DFT results

r2SCAN meta-GGA predicts that CaPd2PtB (space group P4mm) has an Im ε_inter at ħω = 0.5 eV of 37, an Im ε_inter at ħω = 0.75 eV of 18, an Im ε_inter at ħω = 1 eV of 19, an Im ε_inter at ħω = 1.25 eV of 25, an Im ε_inter at ħω = 1.5 eV of 22 and an Im ε_inter at ħω = 2 eV of 21. r2SCAN meta-GGA predicts that Ba2Zn3AlGe4 (space group P-4m2) has an avg. Im ε_inter for λ from 800 to 2500 nm of 15. r2SCAN meta-GGA predicts that La5Ni2Al3 (space group Cmcm) has a C11 of 104 GPa, a C12 of 28.9 GPa, a C13 of 33.7 GPa, a C22 of 87.0 GPa, a C23 of 41.0 GPa and a C33 of 75.1 GPa. r2SCAN meta-GGA gives Sc3HfCu4 (space group R-3m) a d_NN(Hf–Cu) of 2.74 Å and a d_NN(Sc–Cu) of 2.77 Å. r2SCAN meta-GGA predicts that YCo2P2 (space group P-3m1) has an Im ε_inter at ħω = 3 eV of 7.1 and an Im ε_inter at ħω = 5 eV of 9.6. r2SCAN meta-GGA predicts that La2Pt3Al4Si (space group P-4m2) has a formation energy per atom of -1.05 eV/atom. r2SCAN meta-GGA predicts that La2GaSi (space group P21/m) has a number of electrons in occupied 4p states per Ga atom of 2.2, a Ga 4p-band center vs. E_F (occupied states) of -1.90 eV, a number of electrons in occupied 3p states per Si atom of 2.9 and a Si 3p-band center vs. E_F (occupied states) of -2.15 eV. r2SCAN meta-GGA predicts that Ba2Ag5Al5 (space group Amm2) has a Ba 5d projected DOS at the Fermi level (states/eV per Ba atom) of 0.64, an Ag 4d projected DOS at the Fermi level (states/eV per Ag atom) of 0.045 and an Al 3p projected DOS at the Fermi level (states/eV per Al atom) of 0.34.